{"compound": "rhombohedral trinickel carbide", "method": "PET-OMat-S (machine-learned potential)", "volume [Å³/atom]": 10}
{"compound": "tetragonal SrCu2O2", "space_group": "No. 141", "system": "-1% biaxial strain parallel to (100)", "method": "MACE-MPA-0 (machine-learned potential)", "volume [Å³/atom]": 15}
{"compound": "monoclinic ZnTeSe2", "space_group": "No. 12", "method": "rev-vdW-DF2", "volume [Å³/atom]": 24}
{"compound": "tetragonal ZrPtGe2", "space_group": "No. 129", "method": "SCAN", "volume [Å³/atom]": 17}
{"compound": "tetragonal Ti5Al4", "space_group": "No. 139", "method": "MACE-MPA-0 (machine-learned potential)", "volume [Å³/atom]": 16}
{"compound": "tetragonal BaLuTe2H", "space_group": "No. 123", "method": "HSE06 hybrid DFT", "volume [Å³/atom]": 30}
{"compound": "trigonal Ti2SiMoC4", "space_group": "No. 156", "method": "MACE-MPA-0 (machine-learned potential)", "volume [Å³/atom]": 12}
{"compound": "tetragonal Au4Cu3Li", "space_group": "No. 139", "method": "HSE06 hybrid DFT", "volume [Å³/atom]": 15}